{"formula": "Cu5Mo", "sg": "Cmmm, no. 65", "xc": "EAM (force field)", "remark": "doubtful: it relaxed to a cell whose proportions differ from the given one's by over 8%", "bulk modulus [GPa]": 133}
{"formula": "AgPtY2", "sg": "P4/mmm, no. 123", "xc": "PET-OMat-S (machine-learned potential)", "bulk modulus [GPa]": 81}
{"formula": "LiNOZr", "sg": "P-6m2, no. 187", "xc": "rMS-RPBEl", "mean electron effective mass [electron masses]": 0.52}
{"formula": "CdO3Zn2", "sg": "Immm, no. 71", "xc": "MACE-MPA-0 (machine-learned potential)", "volume [Å³ per atom]": 11}
{"formula": "CdCuY", "sg": "I4mm, no. 107", "xc": "DFT-PBEsol", "density of states within about 0.2 eV of the Fermi level [states/eV per atom]": 0.766, "mean Fermi velocity [10⁵ m/s]": 4.102, "shear modulus (Hill average) [GPa]": 27.82, "Young's modulus (Hill average) [GPa]": 74.32, "elastic constant C11 [GPa]": 94.12, "elastic constant C12 [GPa]": 59.74}
{"formula": "Mg3CaO4", "sg": "Pmmm", "xc": "DFT-r2SCAN", "bulk modulus [GPa]": 151}
{"formula": "PdV", "sg": "Pmma, no. 51", "xc": "HISS", "lowest optical phonon at the zone centre (negative if imaginary) [cm⁻¹]": -132.4}
{"formula": "Na2PbHgCl6", "sg": "R3", "case": "+1.5% uniaxial strain along [1-100]", "xc": "MACE-MPA-0 (machine-learned potential)", "energy relative to the unstrained cell [meV/atom]": 0.351, "uniaxial stress, positive in tension [GPa]": 0.264}